DFT results

Q: What does DFT-PBEsol give for Mn5As (space group No. 65) (at the lattice parameters of Co5As) (remark: doubtful)?
A: The net magnetic moment μ is 0.45 μB/atom.

Q: What does N12 give for ordered Ga0.25Al0.75P0.5Sb0.5 (space group No. 160)?
A: The heat of formation is -0.17 eV atom⁻¹.

Task: estimate the MGGAC result for Ba2TlInBr5Cl (space group No. 1) (remark: doubtful).
Answer: directionally averaged hole effective mass (harmonic mean) 2.311 m₀

Task: estimate the DFT-PBEsol result for Y2RhCdAl4 (space group No. 38).
Answer: θD from the mean sound velocity 399.5 K